DFT results

Zn and Hf co-doped wurtzite AlN (8.33% and 8.33% of cation sites, respectively), unstressed, disorder represented by a single Al40Zn4Hf4N48 quasirandom cell; r2SCAN meta-GGA (remark: the same calculation in r2SCAN+rVV10 missed its lab check); squared thickness-mode coupling factor k_t² 8.1 %
wurtzite GaN carrying Zn on the cation sublattice at 4.17% site occupancy and O on the anion sublattice at 4.17% site occupancy, unstressed, disorder represented by a single Ga46Zn2N46O2 quasirandom cell; DFT (PBEsol) (remark: not checked against measurements); squared thickness-mode coupling factor k_t² 1.5 %
wurtzite GaN with Ca on 25% of the cation sites and Ge on 25% of the cation sites, stress-free, one quasi-random Ga24Ca12Ge12N48 cell; r2SCAN meta-GGA (remark: not checked against measurements); squared thickness-mode coupling factor k_t² 4.1 %
Mg and Si co-doped wurtzite AlN (12.5% and 12.5% of cation sites, respectively), unstressed, disorder represented by a single Al36Mg6Si6N48 quasirandom cell; DFT (PBEsol) (remark: the same calculation in r2SCAN+rVV10 missed its lab check); squared thickness-mode coupling factor k_t² 7.7 %
dysprosium-doped wurtzite GaN (16.7% of cation sites), unstressed, disorder represented by a single Ga40Dy8N48 quasirandom cell; HSE06 hybrid DFT (remark: not checked against measurements); squared thickness-mode coupling factor k_t² 4.8 %
wurtzite GaN with La on 16.7% of the cation sites, (0001) film at -2% biaxial strain, one quasi-random Ga40La8N48 cell; r²SCAN+rVV10 (remark: not checked against measurements); squared thickness-mode coupling factor k_t² 1.0 %
charge-compensated wurtzite Al0.75Sc0.25N with 2.08% of the cation sites and 2.08% of the N sites vacant, unstressed, disorder represented by a single Al35Sc12N47 quasirandom cell; DFT-LDA (remark: the same calculation in r2SCAN+rVV10 missed its lab check); squared thickness-mode coupling factor k_t² 24.7 %
wurtzite Al0.75Sc0.25N with Hf on 6.25% of the cation sites and compensating vacancies on 2.08% of the cation sites, (0001) film at -3% biaxial strain, one quasi-random Al32Sc12Hf3N48 cell; DFT-LDA (remark: the same calculation in r2SCAN+rVV10 missed its lab check); squared thickness-mode coupling factor k_t² 13.1 %
wurtzite AlN with Gd on 16.7% of the cation sites, (0001) film at -2% biaxial strain, one quasi-random Al40Gd8N48 cell; DFT (PBEsol) (remark: the same calculation in r2SCAN+rVV10 missed its lab check); squared thickness-mode coupling factor k_t² 4.8 %
cadmium-doped wurtzite ZnO (25% of cation sites), (0001) growth plane, +2% biaxial strain, disorder represented by a single quasi-random Zn36Cd12O48 supercell; DFT-LDA (remark: not checked against measurements; the gap is narrow, which makes responses unsure); squared thickness-mode coupling factor k_t² 15.0 %
Zn and Ta co-doped wurtzite AlN (25% and 12.5% of cation sites, respectively), unstressed, disorder represented by a single Al30Zn12Ta6N48 quasirandom cell; DFT-LDA (remark: the same calculation in r2SCAN+rVV10 missed its lab check); squared thickness-mode coupling factor k_t² 11.0 %
wurtzite GaN with B on 20.8% of the cation sites, stress-free, one quasi-random Ga38B10N48 cell; DFT (PBEsol) (remark: not checked against measurements; functionals disagree widely); squared thickness-mode coupling factor k_t² 0.1 %
wurtzite ZnO with Sr on 8.33% of the cation sites, stress-free, one quasi-random Zn44Sr4O48 cell; DFT-LDA (remark: not checked against measurements); squared thickness-mode coupling factor k_t² 9.0 %
w-AlN with 6.25% Hf and 2.08% compensating vacancies on the cation sublattice, (0001) growth plane, +1% biaxial strain, disorder represented by a single quasi-random Al44Hf3N48 supercell; r²SCAN+rVV10 (remark: this method missed its lab check); squared thickness-mode coupling factor k_t² 12.4 %
lanthanum-doped wurtzite AlN (33.3% of cation sites), (0001) growth plane, -1% biaxial strain, disorder represented by a single quasi-random Al32La16N48 supercell; DFT-LDA (remark: the same calculation in r2SCAN+rVV10 missed its lab check); squared thickness-mode coupling factor k_t² 3.4 %
wurtzite Al0.75Sc0.25N with La on 8.33% of the cation sites, (0001) film at -2% biaxial strain, one quasi-random Al32Sc12La4N48 cell; DFT (PBEsol) (remark: the same calculation in r2SCAN+rVV10 missed its lab check); squared thickness-mode coupling factor k_t² 11.6 %
wurtzite ZnO with Cd on 16.7% of the cation sites, stress-free, one quasi-random Zn40Cd8O48 cell; r2SCAN meta-GGA (remark: not checked against measurements); squared thickness-mode coupling factor k_t² 9.1 %
Li and Al co-doped wurtzite ZnO (25% and 25% of cation sites, respectively), unstressed, disorder represented by a single Zn24Li12Al12O48 quasirandom cell; DFT-LDA (remark: not checked against measurements); squared thickness-mode coupling factor k_t² 11.5 %
wurtzite AlN with Mg on 25% of the cation sites and Zr on 25% of the cation sites, stress-free, one quasi-random Al24Mg12Zr12N48 cell; r2SCAN meta-GGA (remark: the same calculation in r2SCAN+rVV10 missed its lab check); squared thickness-mode coupling factor k_t² 29.3 %
wurtzite GaN with In on 4.17% of the cation sites, stress-free, one quasi-random Ga46In2N48 cell; r2SCAN meta-GGA (remark: not checked against measurements); squared thickness-mode coupling factor k_t² 1.5 %
gadolinium-doped wurtzite GaN (4.17% of cation sites), unstressed, disorder represented by a single Ga46Gd2N48 quasirandom cell; r2SCAN meta-GGA (remark: not checked against measurements); squared thickness-mode coupling factor k_t² 1.8 %
boron-doped wurtzite GaN (8.33% of cation sites), (0001) growth plane, -1% biaxial strain, disorder represented by a single quasi-random Ga44B4N48 supercell; r2SCAN meta-GGA (remark: not checked against measurements); squared thickness-mode coupling factor k_t² 0.3 %
lutetium-doped wurtzite GaN (33.3% of cation sites), (0001) growth plane, +1% biaxial strain, disorder represented by a single quasi-random Ga32Lu16N48 supercell; DFT (PBEsol) (remark: not checked against measurements); squared thickness-mode coupling factor k_t² 14.1 %
wurtzite Al0.67Sc0.33N carrying Zn on the cation sublattice at 8.33% site occupancy and O on the anion sublattice at 8.33% site occupancy, unstressed, disorder represented by a single Al28Sc16Zn4N44O4 quasirandom cell; r²SCAN+rVV10 (remark: this method missed its lab check); squared thickness-mode coupling factor k_t² 24.9 %
wurtzite Al0.75Sc0.25N with La on 16.7% of the cation sites, (0001) film at -1% biaxial strain, one quasi-random Al28Sc12La8N48 cell; r²SCAN+rVV10 (remark: this method missed its lab check); squared thickness-mode coupling factor k_t² 8.4 %
w-Zn0.67Mg0.33O with 4.17% Al and 2.08% compensating vacancies on the cation sublattice, unstressed, disorder represented by a single Zn29Mg16Al2O48 quasirandom cell; r2SCAN meta-GGA (remark: not checked against measurements); squared thickness-mode coupling factor k_t² 12.7 %
strontium-doped wurtzite Zn0.67Mg0.33O (8.33% of cation sites), unstressed, disorder represented by a single Zn28Mg16Sr4O48 quasirandom cell; r2SCAN meta-GGA (remark: not checked against measurements); squared thickness-mode coupling factor k_t² 14.6 %
wurtzite GaN doped with Be on 12.5% of cation sites and charge-compensated by vacancies on 4.17% of the N sites, unstressed, disorder represented by a single Ga42Be6N46 quasirandom cell; r2SCAN meta-GGA (remark: not checked against measurements); squared thickness-mode coupling factor k_t² 1.4 %
lanthanum-doped wurtzite Al0.67Sc0.33N (8.33% of cation sites), (0001) growth plane, 0% biaxial strain, disorder represented by a single quasi-random Al28Sc16La4N48 supercell; DFT-LDA (remark: the same calculation in r2SCAN+rVV10 missed its lab check); squared thickness-mode coupling factor k_t² 19.7 %
wurtzite ZnO with Mg on 8.33% of the cation sites, stress-free, one quasi-random Zn44Mg4O48 cell; HSE06 hybrid DFT (remark: not checked against measurements); squared thickness-mode coupling factor k_t² 7.9 %
Zn and Ti co-doped wurtzite AlN (16.7% and 16.7% of cation sites, respectively), (0001) growth plane, +3% biaxial strain, disorder represented by a single quasi-random Al32Zn8Ti8N48 supercell; r2SCAN meta-GGA (remark: the same calculation in r2SCAN+rVV10 missed its lab check); squared thickness-mode coupling factor k_t² 18.9 %
yttrium-doped wurtzite Al0.67Sc0.33N (12.5% of cation sites), unstressed, disorder represented by a single Al26Sc16Y6N48 quasirandom cell; HSE06 hybrid DFT (remark: the same calculation in r2SCAN+rVV10 missed its lab check); squared thickness-mode coupling factor k_t² 25.2 %